| formula | system | method | remark | C_Q (e²qQ/h) of ¹⁷O [MHz] |
|---|---|---|---|---|
| InGaZnO4 (amorphous) | O atom (bonded to 2 In, 1 Ga and 1 Zn at 1.96 to 2.23 Å), defect-free, quenched sample 2 | r2SCAN with semicore states | such values missed their lab check; a learned potential made the glass | 2.19 |